DFT-PBEsol run on ZnHgMg2S4 (space group Cm), (010) plane strained biaxially by -3% finished: onset of strong absorption (10 per μm) = 2.508 eV, reflectance at 589 nm = 21.75 %, refractive index at 589 nm = 2.718, extinction coefficient at 589 nm = 0.264, refractive index at 193 nm = 2.260, extinction coefficient at 193 nm = 1.776
DFT-HSE06 run on Lu2ScAgO6 (space group P-1) finished: onset of strong absorption (10 per μm) = 2.908 eV, reflectance at 589 nm = 18.21 %, refractive index at 589 nm = 2.489, extinction coefficient at 589 nm = 0.000, refractive index at 193 nm = 2.093, extinction coefficient at 193 nm = 0.487
DD-RSH-CAM run on InCs3F6 (space group I4/mmm) finished: onset of strong absorption (10 per μm) = 11.46 eV, reflectance at 589 nm = 2.577 %, refractive index at 589 nm = 1.382, extinction coefficient at 589 nm = 0.000, refractive index at 193 nm = 1.426, extinction coefficient at 193 nm = 0.000
DFT-PBEsol run on TiLiNaTeO6 (space group R3) finished: onset of strong absorption (10 per μm) = 3.406 eV, reflectance at 589 nm = 14.37 %, refractive index at 589 nm = 2.221, extinction coefficient at 589 nm = 0.000, refractive index at 193 nm = 2.205, extinction coefficient at 193 nm = 0.689
HSE06+D3 run on SiH4 (monosilane) (space group C2/c), pressure: 8 GPa finished: onset of strong absorption (10 per μm) = 6.982 eV, reflectance at 589 nm = 9.602 %, refractive index at 589 nm = 1.898, extinction coefficient at 589 nm = 0.000, refractive index at 193 nm = 2.501, extinction coefficient at 193 nm = 0.038
r2SCAN+rVV10 run on 4H-tin(IV) sulfide, pressure: 6 GPa finished: onset of strong absorption (10 per μm) = 2.511 eV, reflectance at 589 nm = 29.33 %, refractive index at 589 nm = 3.361, extinction coefficient at 589 nm = 0.056, refractive index at 193 nm = 2.647, extinction coefficient at 193 nm = 2.684; vs observed: SnS2 (P-3m1) at ambient pressure: refractive index = 2.85 (at 589 nm, middle principal value)
SCAN0 run on Hg2GeTe4 (space group I-42m) finished: onset of strong absorption (10 per μm) = 2.330 eV, reflectance at 589 nm = 32.46 %, refractive index at 589 nm = 3.635, extinction coefficient at 589 nm = 0.213, refractive index at 193 nm = 1.714, extinction coefficient at 193 nm = 1.927
DFT-r2SCAN run on CaSnO3 (space group P4/mbm), on the lattice of CaZrO3 finished: onset of strong absorption (10 per μm) = 3.965 eV, reflectance at 589 nm = 11.83 %, refractive index at 589 nm = 2.049, extinction coefficient at 589 nm = 0.000, refractive index at 193 nm = 2.472, extinction coefficient at 193 nm = 0.639
rSCAN run on KNbO3 (potassium niobium oxide) (space group Pm-3m), [001] axis strained uniaxially by +1% finished: onset of strong absorption (10 per μm) = 2.805 eV, reflectance at 589 nm = 20.20 %, refractive index at 589 nm = 2.633, extinction coefficient at 589 nm = 0.000, refractive index at 193 nm = 1.392, extinction coefficient at 193 nm = 0.311; vs observed: unstrained KNbO3 (Amm2): refractive index = 2.33 (at 633 nm)
rev-vdW-DF2 run on PoBiBr (space group P3m1), [11-20] axis strained uniaxially by +1% finished: onset of strong absorption (10 per μm) = 1.551 eV, reflectance at 589 nm = 49.09 %, refractive index at 589 nm = 5.000, extinction coefficient at 589 nm = 1.813, refractive index at 193 nm = 0.730, extinction coefficient at 193 nm = 0.860
DFT-HSE06 run on GeSe2 (space group P41212), +1.5% shear strain between [100] and [001] finished: onset of strong absorption (10 per μm) = 2.727 eV, reflectance at 589 nm = 24.95 %, refractive index at 589 nm = 2.996, extinction coefficient at 589 nm = 0.000, refractive index at 193 nm = 1.978, extinction coefficient at 193 nm = 1.787; vs observed: unstrained GeSe2 (phase not stated): refractive index = 2.83 (at 589 nm, middle principal value)
evGW0@PBEsol run on Sn2Al2AgLiSe8 (space group Imm2) finished: onset of strong absorption (10 per μm) = 2.714 eV, reflectance at 589 nm = 24.46 %, refractive index at 589 nm = 2.910, extinction coefficient at 589 nm = 0.349, refractive index at 193 nm = 2.125, extinction coefficient at 193 nm = 2.336
DFT-PBEsol run on ZnPbMg2S4 (space group Pm) finished: onset of strong absorption (10 per μm) = 2.403 eV, reflectance at 589 nm = 27.07 %, refractive index at 589 nm = 3.159, extinction coefficient at 589 nm = 0.169, refractive index at 193 nm = 2.030, extinction coefficient at 193 nm = 1.778
DD-RSH-CAM run on 2H-WTe2 (space group P63/mmc), at 3 GPa finished: onset of strong absorption (10 per μm) = 1.694 eV, reflectance at 589 nm = 42.60 %, refractive index at 589 nm = 4.458, extinction coefficient at 589 nm = 1.130, refractive index at 193 nm = 1.587, extinction coefficient at 193 nm = 2.497
DFT-PBEsol run on SiO2 (silicon dioxide) (space group P6322) finished: onset of strong absorption (10 per μm) = 7.710 eV, reflectance at 589 nm = 4.003 %, refractive index at 589 nm = 1.500, extinction coefficient at 589 nm = 0.000, refractive index at 193 nm = 1.674, extinction coefficient at 193 nm = 0.003; vs observed: SiO2 (quartz, P3121): refractive index = 1.553 (at 589.3 nm, 293 K)
DFT-PBEsol run on SrO (strontia) (space group P63/mmc) finished: onset of strong absorption (10 per μm) = 3.690 eV, reflectance at 589 nm = 13.03 %, refractive index at 589 nm = 2.130, extinction coefficient at 589 nm = 0.000, refractive index at 193 nm = 1.954, extinction coefficient at 193 nm = 0.544; vs observed: SrO (Fm-3m): refractive index = 1.87 (average index)
DFT-PBEsol run on PbLa2ZnO6 (space group R-3) finished: onset of strong absorption (10 per μm) = 2.618 eV, reflectance at 589 nm = 22.19 %, refractive index at 589 nm = 2.779, extinction coefficient at 589 nm = 0.069, refractive index at 193 nm = 2.262, extinction coefficient at 193 nm = 0.952
DD-RSH-CAM+SOC run on CH6N3O4Re (space group P-1), at 4 GPa finished: onset of strong absorption (10 per μm) = 6.658 eV, reflectance at 589 nm = 8.227 %, refractive index at 589 nm = 1.804, extinction coefficient at 589 nm = 0.000, refractive index at 193 nm = 2.266, extinction coefficient at 193 nm = 0.099
DFT-r2SCAN run on PbMg2O4 (space group C2/m) finished: onset of strong absorption (10 per μm) = 3.022 eV, reflectance at 589 nm = 16.26 %, refractive index at 589 nm = 2.349, extinction coefficient at 589 nm = 0.064, refractive index at 193 nm = 2.045, extinction coefficient at 193 nm = 0.531
DFT-r2SCAN run on Zn2Pb3S3Se2 (space group R-3m) finished: onset of strong absorption (10 per μm) = 1.868 eV, reflectance at 589 nm = 44.85 %, refractive index at 589 nm = 4.827, extinction coefficient at 589 nm = 1.028, refractive index at 193 nm = 1.115, extinction coefficient at 193 nm = 1.880
Hartree-Fock run on PdBi2BaO5 (space group P4/mbm) finished: onset of strong absorption (10 per μm) = 10.56 eV, reflectance at 589 nm = 10.14 %, refractive index at 589 nm = 1.935, extinction coefficient at 589 nm = 0.000, refractive index at 193 nm = 2.076, extinction coefficient at 193 nm = 0.000
DFT-HSE06 run on GaLaBi2O6 (space group R3) finished: onset of strong absorption (10 per μm) = 4.425 eV, reflectance at 589 nm = 14.41 %, refractive index at 589 nm = 2.224, extinction coefficient at 589 nm = 0.000, refractive index at 193 nm = 2.368, extinction coefficient at 193 nm = 1.266
TASK run on Ba2SH2 (space group I4/mmm) finished: onset of strong absorption (10 per μm) = 4.590 eV, reflectance at 589 nm = 11.01 %, refractive index at 589 nm = 1.993, extinction coefficient at 589 nm = 0.000, refractive index at 193 nm = 2.591, extinction coefficient at 193 nm = 0.948
DFT-HSE06 run on AgLaBaSe3 (space group P21/m) finished: onset of strong absorption (10 per μm) = 3.289 eV, reflectance at 589 nm = 20.12 %, refractive index at 589 nm = 2.627, extinction coefficient at 589 nm = 0.002, refractive index at 193 nm = 2.234, extinction coefficient at 193 nm = 1.642